Simulation summary

Task: estimate the transition-state theory with Eckart tunneling on r2SCAN-D4//ωB97X-D3(BJ) result for the gas-phase ligand exchange Rh(acac)(cod) + AlI3 → Rh(cod)I + Al(acac)I2 (acac: acetylacetonate, cod: 1,5-cyclooctadiene) (remark: not checked against measurements; a far lower saddle may exist; overstated, as the saddle lies below the reactants; another path may be far faster).
Answer: log10 of the high-pressure-limit rate constant (cm³ molecule⁻¹ s⁻¹) at 100 °C -12.7, log10 of the high-pressure-limit rate constant (cm³ molecule⁻¹ s⁻¹) at 200 °C -13.5, log10 of the high-pressure-limit rate constant (cm³ molecule⁻¹ s⁻¹) at 300 °C -14.0 and log10 of the high-pressure-limit rate constant (cm³ molecule⁻¹ s⁻¹) at 400 °C -14.4

Q: What does transition-state theory with Eckart tunneling on PW6B95-D3(BJ)//ωB97X-D3(BJ) give for the gas-phase protolysis SiH(N(CH3)2)3 + N2H4 → SiH(N(CH3)2)2(NHNH2) + HN(CH3)2 (remark: the same calculation in ωB97M-V missed its lab check on rates)?
A: The log10 of the high-pressure-limit rate constant (cm³ molecule⁻¹ s⁻¹) at 100 °C is -30.0, the log10 of the high-pressure-limit rate constant (cm³ molecule⁻¹ s⁻¹) at 200 °C is -27.0, the log10 of the high-pressure-limit rate constant (cm³ molecule⁻¹ s⁻¹) at 300 °C is -24.9 and the log10 of the high-pressure-limit rate constant (cm³ molecule⁻¹ s⁻¹) at 400 °C is -23.4.

Q: What does transition-state theory with Eckart tunneling on r2SCAN-D4//ωB97X-D3(BJ) give for the gas-phase abstraction Cu(P(CH3)3)(acac) + O → Cu(P(CH2)(CH3)2)(acac) + OH (acac: acetylacetonate) (remark: not checked against measurements; in ωB97M-V at 300 °C it's limited by collisions, so only an upper bound; overstated, as the saddle lies below the reactants; the pair may be trapped as a complex)?
A: The log10 of the high-pressure-limit rate constant (cm³ molecule⁻¹ s⁻¹) at 100 °C is -9.2, the log10 of the high-pressure-limit rate constant (cm³ molecule⁻¹ s⁻¹) at 200 °C is -9.2, the log10 of the high-pressure-limit rate constant (cm³ molecule⁻¹ s⁻¹) at 300 °C is -9.2 and the log10 of the high-pressure-limit rate constant (cm³ molecule⁻¹ s⁻¹) at 400 °C is -9.1.

Q: What does transition-state theory with Eckart tunneling on PBE0-D3(BJ)//ωB97X-D3(BJ) give for the gas-phase reaction SnClI$_3$ + HI → SnI$_4$ + HCl (remark: the same calculation in ωB97M-V missed its lab check on rates)?
A: The log10 of the high-pressure-limit rate constant (cm³ molecule⁻¹ s⁻¹) at 100 °C is -22.4, the log10 of the high-pressure-limit rate constant (cm³ molecule⁻¹ s⁻¹) at 200 °C is -20.5, the log10 of the high-pressure-limit rate constant (cm³ molecule⁻¹ s⁻¹) at 300 °C is -19.3 and the log10 of the high-pressure-limit rate constant (cm³ molecule⁻¹ s⁻¹) at 400 °C is -18.4.

Q: What does transition-state theory with Eckart tunneling on ωB97M-V//ωB97X-D3(BJ) give for the gas-phase ligand exchange ReF6 + AlCl3 → ReClF5 + AlCl2F (remark: not checked against measurements; overstated, as the saddle lies below the reactants; strong spin-orbit coupling is left out)?
A: The log10 of the high-pressure-limit rate constant (cm³ molecule⁻¹ s⁻¹) at 100 °C is -14.1, the log10 of the high-pressure-limit rate constant (cm³ molecule⁻¹ s⁻¹) at 200 °C is -14.3, the log10 of the high-pressure-limit rate constant (cm³ molecule⁻¹ s⁻¹) at 300 °C is -14.5 and the log10 of the high-pressure-limit rate constant (cm³ molecule⁻¹ s⁻¹) at 400 °C is -14.6.

Task: estimate the transition-state theory with Eckart tunneling on ωB97M-V//ωB97X-D3(BJ) result for the bimolecular gas-phase exchange BCl(CH$_2$CH$_3$)$_2$ + Zn(C$_2$H$_5$)$_2$ → B(CH$_2$CH$_3$)$_3$ + Zn(C$_2$H$_5$)Cl (remark: not checked against measurements; overstated, as the saddle lies below the reactants).
Answer: log10 of the high-pressure-limit rate constant (cm³ molecule⁻¹ s⁻¹) at 100 °C -17.2, log10 of the high-pressure-limit rate constant (cm³ molecule⁻¹ s⁻¹) at 200 °C -17.0, log10 of the high-pressure-limit rate constant (cm³ molecule⁻¹ s⁻¹) at 300 °C -16.8 and log10 of the high-pressure-limit rate constant (cm³ molecule⁻¹ s⁻¹) at 400 °C -16.7

Q: What does transition-state theory with Eckart tunneling on ωB97M-V//ωB97X-D3(BJ) give for the gas-phase reaction Rh(CH$_2$CHCH$_2$)$_3$ + HBr → Rh(CH$_2$CHCH$_2$)$_2$Br + CH$_3$CHCH$_2$ (remark: this method missed its lab check on rates)?
A: The log10 of the high-pressure-limit rate constant (cm³ molecule⁻¹ s⁻¹) at 100 °C is -18.0, the log10 of the high-pressure-limit rate constant (cm³ molecule⁻¹ s⁻¹) at 200 °C is -17.1, the log10 of the high-pressure-limit rate constant (cm³ molecule⁻¹ s⁻¹) at 300 °C is -16.5 and the log10 of the high-pressure-limit rate constant (cm³ molecule⁻¹ s⁻¹) at 400 °C is -16.1.

Q: What does transition-state theory with Eckart tunneling on ωB97M-V//ωB97X-D3(BJ) give for the bimolecular gas-phase exchange CoCl$_2$ + SiH(CH$_3$)$_3$ → CoHCl + SiCl(CH$_3$)$_3$ (remark: not checked against measurements)?
A: The log10 of the high-pressure-limit rate constant (cm³ molecule⁻¹ s⁻¹) at 100 °C is -20.5, the log10 of the high-pressure-limit rate constant (cm³ molecule⁻¹ s⁻¹) at 200 °C is -19.0, the log10 of the high-pressure-limit rate constant (cm³ molecule⁻¹ s⁻¹) at 300 °C is -18.1 and the log10 of the high-pressure-limit rate constant (cm³ molecule⁻¹ s⁻¹) at 400 °C is -17.4.

Q: What does transition-state theory with Eckart tunneling on ωB97M-V//ωB97X-D3(BJ) give for the addition MoOCl$_4$(g) + HF(g) → Mo(OH)Cl$_4$F(g) (remark: not checked against measurements; may be far slower at low pressure)?
A: The log10 of the high-pressure-limit rate constant (cm³ molecule⁻¹ s⁻¹) at 100 °C is -29.1, the log10 of the high-pressure-limit rate constant (cm³ molecule⁻¹ s⁻¹) at 200 °C is -25.8, the log10 of the high-pressure-limit rate constant (cm³ molecule⁻¹ s⁻¹) at 300 °C is -23.5 and the log10 of the high-pressure-limit rate constant (cm³ molecule⁻¹ s⁻¹) at 400 °C is -22.0.

Q: What does transition-state theory with Eckart tunneling on PW6B95-D3(BJ)//ωB97X-D3(BJ) give for the insertion reaction Ti(CH$_3$)Cl$_3$ + SiCl$_2$ → Ti(SiCl$_2$CH$_3$)Cl$_3$ in the gas phase (remark: the same calculation in ωB97M-V missed its lab check on rates; may be far slower at low pressure)?
A: The log10 of the high-pressure-limit rate constant (cm³ molecule⁻¹ s⁻¹) at 100 °C is -13.9, the log10 of the high-pressure-limit rate constant (cm³ molecule⁻¹ s⁻¹) at 200 °C is -14.0, the log10 of the high-pressure-limit rate constant (cm³ molecule⁻¹ s⁻¹) at 300 °C is -14.1 and the log10 of the high-pressure-limit rate constant (cm³ molecule⁻¹ s⁻¹) at 400 °C is -14.2.

Task: estimate the transition-state theory with Eckart tunneling on ωB97M-V//ωB97X-D3(BJ) result for the gas-phase reaction GaH(C$_2$H$_5$)$_2$ + H$_2$ → GaH$_2$(C$_2$H$_5$) + C$_2$H$_6$ (remark: this method missed its lab check on rates).
Answer: log10 of the high-pressure-limit rate constant (cm³ molecule⁻¹ s⁻¹) at 100 °C -29.8, log10 of the high-pressure-limit rate constant (cm³ molecule⁻¹ s⁻¹) at 200 °C -26.2, log10 of the high-pressure-limit rate constant (cm³ molecule⁻¹ s⁻¹) at 300 °C -23.9 and log10 of the high-pressure-limit rate constant (cm³ molecule⁻¹ s⁻¹) at 400 °C -22.1

Q: What does transition-state theory with Eckart tunneling on PBE0-D3(BJ)//ωB97X-D3(BJ) give for the gas-phase protolysis Ti(CH3)2Cp2 + HI → Ti(CH3)2CpI + CpH (remark: the same calculation in ωB97M-V missed its lab check on rates)?
A: The log10 of the high-pressure-limit rate constant (cm³ molecule⁻¹ s⁻¹) at 100 °C is -28.5, the log10 of the high-pressure-limit rate constant (cm³ molecule⁻¹ s⁻¹) at 200 °C is -25.3, the log10 of the high-pressure-limit rate constant (cm³ molecule⁻¹ s⁻¹) at 300 °C is -23.1 and the log10 of the high-pressure-limit rate constant (cm³ molecule⁻¹ s⁻¹) at 400 °C is -21.7.

Q: What does transition-state theory with Eckart tunneling on PW6B95-D3(BJ)//ωB97X-D3(BJ) give for the gas-phase reaction Hf(CH$_3$O)Cl$_3$ + CH$_3$OH → Hf(CH$_3$O)$_2$Cl$_2$ + HCl (remark: the same calculation in ωB97M-V missed its lab check on rates)?
A: The log10 of the high-pressure-limit rate constant (cm³ molecule⁻¹ s⁻¹) at 100 °C is -15.7, the log10 of the high-pressure-limit rate constant (cm³ molecule⁻¹ s⁻¹) at 200 °C is -15.4, the log10 of the high-pressure-limit rate constant (cm³ molecule⁻¹ s⁻¹) at 300 °C is -15.1 and the log10 of the high-pressure-limit rate constant (cm³ molecule⁻¹ s⁻¹) at 400 °C is -14.9.

Q: What does transition-state theory with Eckart tunneling on ωB97M-V//ωB97X-D3(BJ) give for the gas-phase protolysis ZrCl3I + HI → ZrCl2I2 + HCl (remark: this method missed its lab check on rates)?
A: The log10 of the high-pressure-limit rate constant (cm³ molecule⁻¹ s⁻¹) at 100 °C is -19.3, the log10 of the high-pressure-limit rate constant (cm³ molecule⁻¹ s⁻¹) at 200 °C is -18.0, the log10 of the high-pressure-limit rate constant (cm³ molecule⁻¹ s⁻¹) at 300 °C is -17.1 and the log10 of the high-pressure-limit rate constant (cm³ molecule⁻¹ s⁻¹) at 400 °C is -16.4.

Task: estimate the transition-state theory with Eckart tunneling on ωB97M-V//ωB97X-D3(BJ) result for the gas-phase oxidative addition Pt(acac)2 + CH3OH → PtH(CH3O)(acac)2 (acac: acetylacetonate) (remark: this method missed its lab check on rates; may be far slower at low pressure).
Answer: log10 of the high-pressure-limit rate constant (cm³ molecule⁻¹ s⁻¹) at 100 °C -41.0, log10 of the high-pressure-limit rate constant (cm³ molecule⁻¹ s⁻¹) at 200 °C -35.4, log10 of the high-pressure-limit rate constant (cm³ molecule⁻¹ s⁻¹) at 300 °C -31.6 and log10 of the high-pressure-limit rate constant (cm³ molecule⁻¹ s⁻¹) at 400 °C -28.9

Q: What does transition-state theory with Eckart tunneling on PBE0-D3(BJ)//ωB97X-D3(BJ) give for the bimolecular gas-phase exchange CrO$_2$Cl$_2$ + AlH(CH$_3$)$_2$ → CrH(O)$_2$Cl + Al(CH$_3$)$_2$Cl (remark: not checked against measurements; one step's saddle wasn't found in DFT; overstated, as the saddle lies below the reactants)?
A: The log10 of the high-pressure-limit rate constant (cm³ molecule⁻¹ s⁻¹) at 100 °C is -12.4, the log10 of the high-pressure-limit rate constant (cm³ molecule⁻¹ s⁻¹) at 200 °C is -12.9, the log10 of the high-pressure-limit rate constant (cm³ molecule⁻¹ s⁻¹) at 300 °C is -13.2 and the log10 of the high-pressure-limit rate constant (cm³ molecule⁻¹ s⁻¹) at 400 °C is -13.4.